{"compound": "(-111)-oriented monoclinic HfO2 after surface hydroxylation (2.3 × 10¹⁴ terminal and 2.3 × 10¹⁴ bridging OH groups/cm²)", "system": "C atom (in C13H17HfO; bonded to 3 H and C; one of 2 alike) of the adsorbed product of the step O-H* + Hf(MeCp)2Me(OMe) → O-Hf(MeCp)2(OMe)* + CH4, θ = 0.76 nm⁻²", "method": "HSE06 ΔSCF on r2SCAN+rVV10 geometries", "remark": "not checked against measurements; the product may have lower forms", "core-level C 1s binding-energy shift (relative to C bonded to 3 H and C in gaseous Hf(MeCp)2Me(OMe)) [eV]": -0.21}
{"compound": "amorphous multicomponent oxide with In, Ga and Zn cations in a mole ratio of 5:1:3", "system": "In atom (bonded to 5 O and 1 H; to 6 O without the defect; 2.03 Å from the defect) at an O vacancy holding one H (charge -1; as H on metal; the missing O was bonded to 4 In; nearest metals In at 1.8 Å, In at 1.9 Å, In at 2.1 Å, In at 2.8 Å and Ga at 3.7 Å)", "method": "LAK on r2SCAN geometries", "remark": "such values missed their lab check, which had only other elements; a learned potential made the glass; it may ionize in a larger cell; metals trap two of the electrons, and in HSE06 such forms are almost never as stable as charge +1", "¹¹⁵In quadrupolar coupling constant C_Q [MHz]": -156}
{"compound": "bixbyite In2O3", "space_group": "Ia-3", "system": "Cd_In, charge 0, spin 1/2, on the In site with 6 O at a mean 2.19 Å, about C2 symmetry, nucleus: In with 6 O at 2.14 to 2.23 Å, 4.33 Å from the atom with the most spin, mean of 2 alike", "method": "DFT-HSE06", "remark": "the isotropic part lacks core polarization", "¹¹⁵In HFC tensor principal value closest to zero [MHz]": -31.8, "A(¹¹⁵In) principal value (second largest in magnitude) [MHz]": -31.9, "¹¹⁵In hyperfine A-tensor eigenvalue with the largest absolute value [MHz]": -33.7}
{"compound": "Re single atom + 2 V_Se (adjacent, both top layer) in free-standing 1H-WSe2 monolayer", "system": "landing site when arriving from above, periodic 79-atom sheet", "method": "r2SCAN+rVV10", "absolute HOMO level on the vacuum scale, atom side [eV]": -4.93, "absolute LUMO level on the vacuum scale, atom side [eV]": -4.20}
{"compound": "baddeleyite (ZrO2)", "system": "Ge_Zr-Mg_Zr complex, minimum-energy configuration at every charge state", "method": "DFT-HSE06", "remark": "the pair may not be bound; its two charges lie on unlike sites or axes; not checked against measurements", "thermodynamic transition level ε(-2/-4) relative to the valence band maximum at a hydrostatic volumetric strain of -1.5% [eV]": 4.256, "thermodynamic transition level ε(-2/-4) relative to the valence band maximum at a hydrostatic volumetric strain of +1.5% [eV]": 4.002, "Fermi level above E_V at which the stable charge state changes between -2 and -4, with -2% biaxial strain in the (001) plane [eV]": 4.541, "Fermi level above E_V at which the stable charge state changes between -2 and -4, with +2% biaxial strain in the (001) plane [eV]": 3.789, "ε(-2/-4) − E_VBM under [100] uniaxial stress at -1% strain [eV]": 4.196, "ε(-2/-4) − E_VBM under [100] uniaxial stress at +1% strain [eV]": 4.037}
{"compound": "gas-phase protolysis Pt(CH3)3Cp + HBr → Pt(CH3)2CpBr + CH4", "method": "ωB97X-D3(BJ)", "ΔS_TS (298 K, 1 bar, singlet, step 2 of 2, vs. separated reactants) [J/(mol K)]": -154.6, "ZPE(TS) − ΣZPE(separated reactants) for step 2 of 2 on the singlet path [kJ mol⁻¹]": 13.3}
{"compound": "alpha-Al2O3", "space_group": "R-3c", "system": "Ca_Al-Cu_i complex, charge +2, spin 1, about C1 symmetry, nucleus: O with 1 Cu at 1.92 Å and 4 Al at 1.95 to 2.11 Å, 1.92 Å from the atom with the most spin", "method": "PBEsol on HSE06 geometries", "¹⁷O hyperfine coupling (A_xx + A_yy + A_zz)/3 [MHz]": -15.3, "¹⁷O anisotropic hfi parameter (A∥ − a)/2 [MHz]": -14.9, "eQV_zz/h at the ¹⁷O nucleus [MHz]": -3.57, "Voronoi atomic spin population ρ [electrons]": 0.169}
{"compound": "reaction of Cu(dmap)2 with CH3 in the gas phase to form Cu(CH3N(CH3)CH2C(CH3)O)(dmap) + CH4", "system": "dmap: 1-dimethylamino-2-propoxide", "method": "transition-state theory with Eckart tunneling on ωB97M-V//ωB97X-D3(BJ)", "remark": "not checked against measurements; spin-contaminated", "log10 of the fraction of collisions leading to reaction at 100 °C (high-pressure limit)": -7.2, "log10 of the fraction of collisions leading to reaction at 200 °C (high-pressure limit)": -6.6, "log10 of the fraction of collisions leading to reaction at 300 °C (high-pressure limit)": -6.2, "log10 of the fraction of collisions leading to reaction at 400 °C (high-pressure limit)": -5.8}